Computed values

We ran transition-state theory with Eckart tunneling on PW6B95-D3(BJ)//ωB97X-D3(BJ) on the gas-phase ligand exchange SiH(N(CH3)2)3 + Zn(C2H5)2 → SiH(CH2CH3)(N(CH3)2)2 + Zn(N(CH3)2)(C2H5) (remark: not checked against measurements) and found that its log₁₀[k$_∞$(100 °C)/(cm³ molec⁻¹ s⁻¹)] is -28.8, its log₁₀[k$_∞$(200 °C)/(cm³ molec⁻¹ s⁻¹)] is -26.4, its log₁₀[k$_∞$(300 °C)/(cm³ molec⁻¹ s⁻¹)] is -24.7 and its log₁₀[k$_∞$(400 °C)/(cm³ molec⁻¹ s⁻¹)] is -23.6. When the gas-phase reaction WCl$_5$ + H$_2$O$_2$ → W(OOH)Cl$_4$ + HCl is calculated with transition-state theory with Eckart tunneling on r2SCAN-D4//ωB97X-D3(BJ) (remark: the same calculation in ωB97M-V missed its lab check on rates; strong spin-orbit coupling is left out), the log₁₀[k$_∞$(100 °C)/(cm³ molec⁻¹ s⁻¹)] is -13.1, the log₁₀[k$_∞$(200 °C)/(cm³ molec⁻¹ s⁻¹)] is -13.3, the log₁₀[k$_∞$(300 °C)/(cm³ molec⁻¹ s⁻¹)] is -13.3 and the log₁₀[k$_∞$(400 °C)/(cm³ molec⁻¹ s⁻¹)] is -13.4. We ran transition-state theory with Eckart tunneling on PBE0-D3(BJ)//ωB97X-D3(BJ) on the gas-phase protolysis Ti(CH3)2Cp2 + N2H4 → Ti(NH2NH)(CH3)Cp2 + CH4 (remark: the same calculation in ωB97M-V missed its lab check on rates) and found that its log₁₀[k$_∞$(100 °C)/(cm³ molec⁻¹ s⁻¹)] is -28.1, its log₁₀[k$_∞$(200 °C)/(cm³ molec⁻¹ s⁻¹)] is -25.5, its log₁₀[k$_∞$(300 °C)/(cm³ molec⁻¹ s⁻¹)] is -23.7 and its log₁₀[k$_∞$(400 °C)/(cm³ molec⁻¹ s⁻¹)] is -22.4. When the gas-phase ligand exchange Cu(iPr-amd) + SiH(CH3)3 → CuH + Si(CH3)3(N(C(CH3)(NCH(CH3)2))(CH(CH3)2)) (iPr-amd: N,N'-diisopropylacetamidinate) is calculated with transition-state theory with Eckart tunneling on r2SCAN-D4//ωB97X-D3(BJ) (remark: not checked against measurements), the log₁₀[k$_∞$(100 °C)/(cm³ molec⁻¹ s⁻¹)] is -14.7, the log₁₀[k$_∞$(200 °C)/(cm³ molec⁻¹ s⁻¹)] is -14.7, the log₁₀[k$_∞$(300 °C)/(cm³ molec⁻¹ s⁻¹)] is -14.9 and the log₁₀[k$_∞$(400 °C)/(cm³ molec⁻¹ s⁻¹)] is -15.0. We ran transition-state theory with Eckart tunneling on PBE0-D3(BJ)//ωB97X-D3(BJ) on the exchange reaction SiHF$_3$(g) + BH$_3$(g) → SiH$_2$F$_2$(g) + BH$_2$F(g) (remark: not checked against measurements) and found that its log₁₀[k$_∞$(100 °C)/(cm³ molec⁻¹ s⁻¹)] is -20.0, its log₁₀[k$_∞$(200 °C)/(cm³ molec⁻¹ s⁻¹)] is -18.5, its log₁₀[k$_∞$(300 °C)/(cm³ molec⁻¹ s⁻¹)] is -17.6 and its log₁₀[k$_∞$(400 °C)/(cm³ molec⁻¹ s⁻¹)] is -16.9. When the gas-phase oxidative addition of HBr to Mo(CO)5 to form MoHBr(CO)5 is calculated with transition-state theory with Eckart tunneling on CCSD(T)//ωB97X-D3(BJ) (remark: the same calculation in ωB97M-V missed its lab check on rates; part of the path wasn't followed, so the barrier may be higher; overstated, as the saddle lies below the reactants; may be far slower at low pressure; its basis overbinds saddles with such heavy atoms, so the barrier is probably too low), the log₁₀[k$_∞$(100 °C)/(cm³ molec⁻¹ s⁻¹)] is -9.5, the log₁₀[k$_∞$(200 °C)/(cm³ molec⁻¹ s⁻¹)] is -9.5, the log₁₀[k$_∞$(300 °C)/(cm³ molec⁻¹ s⁻¹)] is -9.6 and the log₁₀[k$_∞$(400 °C)/(cm³ molec⁻¹ s⁻¹)] is -9.8. When the gas-phase reaction In(CH$_3$)(OH)$_2$ + H$_2$O → In(OH)$_3$ + CH$_4$ is calculated with transition-state theory with Eckart tunneling on r2SCAN-D4//ωB97X-D3(BJ) (remark: the same calculation in ωB97M-V missed its lab check on rates), the log₁₀[k$_∞$(100 °C)/(cm³ molec⁻¹ s⁻¹)] is -21.7, the log₁₀[k$_∞$(200 °C)/(cm³ molec⁻¹ s⁻¹)] is -20.1, the log₁₀[k$_∞$(300 °C)/(cm³ molec⁻¹ s⁻¹)] is -18.9 and the log₁₀[k$_∞$(400 °C)/(cm³ molec⁻¹ s⁻¹)] is -18.0. We ran transition-state theory with Eckart tunneling on ωB97M-V//ωB97X-D3(BJ) on the gas-phase reaction MoCp2 + SiH(OSiH3)3 → MoH(Si(OSiH3)3)Cp2 (second reactant: a molecular model of a hydride; surface modeled: silica) (remark: not checked against measurements; spin-contaminated; needs a change of spin, so may be far slower; another path, which needs no crossing of spins, may set the rate) and found that its log10 of the high-pressure rate constant k$_∞$ (cm³ molecule⁻¹ s⁻¹) on the singlet potential energy surface at T = 100 °C is -18.1, its log10 of the high-pressure rate constant k$_∞$ (cm³ molecule⁻¹ s⁻¹) on the singlet potential energy surface at T = 200 °C is -17.6, its log10 of the high-pressure rate constant k$_∞$ (cm³ molecule⁻¹ s⁻¹) on the singlet potential energy surface at T = 300 °C is -17.2 and its log10 of the high-pressure rate constant k$_∞$ (cm³ molecule⁻¹ s⁻¹) on the singlet potential energy surface at T = 400 °C is -16.8.